Calculated properties

Within rev-vdW-DF2//r²SCAN+rVV10, the reaction O-H* + Hf(NEtMe)4 → O-Hf(NEtMe)3* + HNEtMe (Hf(NEtMe)4 = tetrakis(ethylmethylamido)hafnium) at a full inhibitor layer of (dimethylamino)trimethylsilane (bound by SiMe3(NMe2) + H* → SiC3H9* + C2H7N; 2.5 per nm²) on a-HfO2 (6.7 OH/nm²) (supercell area of 1.19 nm²) (remark: not checked against measurements; a surface atom is drawn up, over an unknown barrier; one patch of a glass that a learned potential made) is found to have a reaction energy (from the separated reactants to the adsorbed products) of -0.19 eV.
Within PBE0-D3(BJ)//ωB97X-D3(BJ), the gas-phase dissociative ionization e⁻ + RuMeCl3 → RuMeCl2⁺ + Cl + 2 e⁻ (remark: not checked against measurements; a ground state's spin is unsure) is found to have a thermochemical threshold energy at 0 K of 11.60 eV.
Within rev-vdW-DF2, the reaction Ni(iPr-amd)2* + H* → Ni(iPr-amd)* + HiPr-amd* on Ni/Si-terminated NiSi(111) (HiPr-amd: N,N'-diisopropylacetamidine, iPr-amd: N,N'-diisopropylacetamidinate) (remark: this method puts whole depositions too far uphill) is found to have a reaction energy (each species adsorbed separately) of -2.32 eV.
the reaction MoO2Cl2* → MoOCl2* + O* on Si-terminated tetragonal MoSi2(112) precovered with 16.9 Si per nm² (1.24 nm² cell) was studied in rev-vdW-DF2 (remark: the layer has a lower arrangement that the search missed; the saddle has no imaginary mode on a rigid slab; the surface itself rearranges; counts from the reactant's rearranged layer; the top may be too high, as its layer is in a higher form than the reactant's; the saddle is mainly another motion than the bond's breaking; further bonds break past the saddle), where its Mo-O distance in the transition state (breaking bond) equals 2.38 Å, its net Bader charge on the adsorbate in the transition state equals -3.26 e and its zero-point correction to the forward barrier equals 0.00 eV.
An O atom (bonded to 3 In and 1 Zn; 3.33 Å from the defect) at an O vacancy (charge +2; the missing O was bonded to 2 In and 2 Zn; nearest metals Zn at 2.5 Å, Zn at 2.5 Å, In at 2.5 Å, In at 3.0 Å and Zn at 3.1 Å) in amorphous indium gallium zinc oxide with an atomic ratio of In:Ga:Zn = 2:1:3 was studied in LAK on r²SCAN geometries (remark: such values missed their lab check; a learned potential made the glass), where its quadrupole coupling C_Q of ¹⁷O equals 2.54 MHz.
Be on Co's site in hcp Co in P63/mmc was studied in RPBE, where its local moment on the solute equals -0.1 μB and its change in the total moment from the defect equals -2.3 μB.
Within PBE0-D3(BJ), the gas-phase reaction Bi(NiPr2)3 → Bi(NHiPr)(NiPr2)2 + propene (remark: not checked against measurements) is found to have a reaction enthalpy at 298 K of 52.0 kJ/mol and a reaction entropy at 298 K and 1 bar of 205 J/(mol K).
Within ωB97M(2)//PBE0-D3(BJ), the gas-phase reaction ZnCl(OiPr) → ZnHCl + Me2CO (remark: not checked against measurements) is found to have a reaction enthalpy at 298 K of 72.5 kJ/mol.
the reaction Al(N(CH3)2)(C2H5)* → Al(N(CH3)2)* + C2H5* on Al/Sc-terminated Al3Sc(111) was studied in harmonic transition-state theory on rev-vdW-DF2 (remark: this method missed its lab check on barriers), where its log10 of the forward rate constant in s⁻¹ (200 °C) equals -0.4, its log10 of the forward rate constant in s⁻¹ (300 °C) equals 2.0, its log10 of the forward rate constant in s⁻¹ (400 °C) equals 3.7 and its log10 of the backward rate constant in s⁻¹ (300 °C, per site at unit coverages) equals 6.3.
An O–N defect pair (O_{C}–N_{C}) in cubic diamond (carbon) (energetically preferred configuration in each charge state) was studied in HSE06, where its transition level above valence band (+1/0) equals 2.47 eV, its pressure coefficient of the transition level's height above the valence band (+1/0) equals 11 meV/GPa and its pressure coefficient of the transition level's depth below the conduction band (+1/0) equals -6 meV/GPa.
Within HSE06, an adatom of F on free-standing monolayer h-BN (remark: depends on the cell's size; the conduction band edge is a weakly bound state; such values missed their lab check) is found to have a transition level below conduction band (+1/0) of 6.21 eV.
The reaction O-H* + MoO2Cl2 → O-MoO2Cl* + HCl at a full inhibitor layer of butylphosphonic acid (bound by BuPO3H2 + OH* → PC4H10O3* + H2O; 3.4 per nm²) on amorphous SiO2 with 4.1 OH per nm² (1.45 nm² cell, gas at 10 Pa) was studied in transition-state theory on rev-vdW-DF2//r²SCAN+rVV10 (remark: not checked against measurements; an unconfirmed saddle; one patch of a glass that a learned potential made; the slab has a lower form; with estimated vibrations), where its log10 of the rate constant of the reaction from the adsorbed state in s⁻¹ (400 °C) equals -2.6.
the second transition state in the aqueous oxidation of the Si-H bond of SiF3-H by HO2⁻ (3 further explicit waters, etchant at 1 mol/L, multistep oxidation; at this point: H-O forms, Si-H breaks and O-O breaks) was studied in ωB97M-V/SMD//B3LYP-D4 (remark: probably too high, as this functional overestimates saddles with a long O-O bond), where its Si-H Wiberg bond order (bond to the leaving group) equals 0.46, its intrinsic atomic orbital charge on the central Si equals 1.90 e and its intrinsic atomic orbital charge on the leaving H equals -0.12 e.
Within r²SCAN+rVV10, the reaction Hf(NMe2)4 → C8H23HfN4* + H* (by C-H scission; Hf(NMe2)4 = tetrakis(dimethylamido)hafnium) at a full inhibitor layer of acetylacetone (enol) (bound by Hacac → C5H7O2* + ½ H2; 2.5 per nm²), less one molecule per cell, on clean Ru(0001) (supercell area of 1.57 nm²) is found to have a reacting C-H distance at the transition state of 1.63 Å, a reacting H-Ru distance at the transition state of 1.65 Å and a reacting C-Ru distance at the transition state of 2.40 Å.
Within r²SCAN ΔSCF on r²SCAN+rVV10 geometries, a surface Ti atom (bonded to 8 Si, and to N of the adsorbate; 0.1 Å above the adsorbate-free surface's top heavy atom) beside intact adsorbed NMe3 on clean C54-TiSi2(001) (adsorbate coverage of 0.64 per nm²) (remark: its lab check passed, but had no case like this; the thin slab distorts; the surface is metastable, as it has a lower form) is found to have a core-level Ti 2p3/2 binding-energy shift (relative to the substrate's own line) of 0.74 eV, an initial-state part of the Ti 2p3/2 shift (relative to the substrate's own line) of 1.13 eV and a final-state (screening) part of the Ti 2p3/2 shift (relative to the substrate's own line) of -0.39 eV.
Within scalar-relativistic Hartree-Fock, the isolated neutral Li–Ni diatomic system (lowest electronic state found, relative to the separated-atom limit) (remark: not checked against measurements) is found to have an interaction energy (0.7 Å apart) of 63.36 eV, an interaction energy (0.8 Å apart) of 38.54 eV, an interaction energy (0.9 Å apart) of 24.38 eV, an interaction energy (1 Å apart) of 16.26 eV, an interaction energy (1.1 Å apart) of 11.53 eV and an interaction energy (1.2 Å apart) of 8.654 eV.
a tetragonal P4mm BaTiO3(001) ferroelectric capacitor with Pt(001) electrodes under short-circuit boundary conditions (21 cation planes thick, ending in BaO, fcc Pt strained to fit the film, abrupt single-domain model) was studied in r²SCAN+rVV10 (remark: this method missed its lab check; includes any change in the interface's bonding), where its change in the electron barrier on polarization switching (pointing away from the electrode minus toward it) equals -0.46 eV, its change in the electron barrier on polarization switching (pointing away from the electrode minus toward it, scaled to a thick film) equals -0.41 eV and its effective screening length equals -0.053 Å.
The reaction Ru(dmbd)(CO)3 → C9H9O3Ru* + H* (by C-H scission; Ru(dmbd)(CO)3 = tricarbonyl(2,3-dimethylbutadiene)ruthenium) on clean W(110) (supercell area of 1.13 nm²) was studied in RPBE//r²SCAN+rVV10 (remark: not checked against measurements), where its reaction energy (from the separated reactants to the adsorbed products) equals -2.30 eV.
The band of the rock of CH3 bonded to Si (mixed with the antisymmetric Si-C stretch of CH3 bonded to Si; the 2nd highest in wavenumber of 3 such; 2 modes per cell) at the reacting site after the step Si-H* + SiMe3(NMe2) → Si-SiMe3* + HNMe2 on H-saturated Si0.5Ge0.5(100)-(2×1) with one H per dimerized surface atom (simulation cell of 1.2 nm²) was studied in PBEsol (remark: not checked against measurements; one random arrangement of the alloy; the product may have lower forms; rough, from few k-points), where its infrared intensity (per cell, summed over both in-plane directions) equals 12 km/mol.
Within transition-state theory on r²SCAN+rVV10, the reaction Mo(MeCp)(CO)2(NO) → O* + C8H7MoNO2* (Mo(MeCp)(CO)2(NO) = dicarbonyl(methylcyclopentadienyl)(nitrosyl)molybdenum) at a full inhibitor layer of acetylacetone (enol) (bound by Hacac → C5H7O2* + ½ H2; 3.3 per nm²), less one molecule per cell, on clean Mo(110) (1.54 nm² surface unit cell, gas-phase pressure of 10 Pa) (remark: not checked against measurements; a spectator ligand has slipped on or left its metal; from a constrained structure, not a true saddle; with estimated vibrations) is found to have a log10 of the net rate per site in s⁻¹, ignoring competing reactions (150 °C) of 4.2, a log10 of the net rate per site in s⁻¹, ignoring competing reactions (250 °C) of 4.1 and a log10 of the net rate per site in s⁻¹, ignoring competing reactions (350 °C) of 3.6.
the gas-phase reaction Ba(acnac)2 → Ba(acnac) + acnac (acnac: 4-methylamino-3-penten-2-onato) was studied in ωB97M(2)//PBE0-D3(BJ) (remark: not checked against measurements), where its bond dissociation enthalpy at 298 K equals 420.0 kJ/mol.
An O atom (bonded to 3 In and 1 Zn; to 3 In without the defect; 3.51 Å from the defect) at interstitial H (charge +1; as a hydroxyl; nearest metals Zn at 2.6 Å, In at 2.7 Å, In at 2.8 Å, Ga at 3.2 Å and Ga at 3.2 Å) in low-density amorphous structure of InGaZnO4 at 5.53 grams per cubic centimetre was studied in HSE06 on r²SCAN geometries (remark: such values missed their lab check; a learned potential made the glass; includes a lasting rearrangement of the glass), where its quadrupole coupling C_Q of ¹⁷O equals 2.13 MHz.
Within HSE06 ΔSCF on r²SCAN+rVV10 geometries, an O atom (in ClMoO2; bonded to Mo; accepting an H bond from O; one of 2 alike) of the adsorbed product of the step O-H* + MoO2Cl2 → O-MoO2Cl* + HCl on GaN(0001) with three OH and one H2O per four outermost Ga atoms, one on each (adsorbate coverage of 0.95 per nm²) (remark: its lab check passed, but had no case like this; the slab has an unscreened polarization field; the surface is metastable, as it has a lower form; the slab's own field lowers the top's lines by roughly 0.2 eV against the substrate's; the product may have lower forms) is found to have a core-level O 1s binding energy (from the vacuum level of the adsorbate-free surface, calibrated to one measured line) of 535.01 eV.
the gas-phase reaction TiI4 + H2S → TiI3(SH) + HI was studied in ωB97M(2)//PBE0-D3(BJ) (remark: not checked against measurements), where its reaction enthalpy at 298 K equals 56.7 kJ/mol.